First-principles data

formula, space group, functional, result
AgCeCsS3, "Cmcm, No. 63", r2SCAN+rVV10, occupied Ce 4f band centre relative to the VBM -0.76 eV; S 3p orbital occupancy per atom 4.7; occupied S 3p band centre relative to the VBM -1.84 eV
LaK2SbTe4, "P2/m, No. 10", r2SCAN+rVV10, occupied Sb 5s band centre relative to the VBM -8.20 eV; Sb 5p orbital occupancy per atom 2.6; Te 5s orbital occupancy per atom 1.8; occupied Te 5s band centre relative to the VBM -9.98 eV; Te 5p orbital occupancy per atom 4.7; occupied Te 5p band centre relative to the VBM -1.39 eV
URb2Br2Cl4, "C2/m, No. 12", r2SCAN+U, occupied Br 4p band centre relative to the VBM -1.84 eV; Cl 3p orbital occupancy per atom 5.4; occupied Cl 3p band centre relative to the VBM -2.55 eV
UCs4Br7, "C2/m, No. 12", r2SCAN+U, occupied Br 4p band centre relative to the VBM -2.84 eV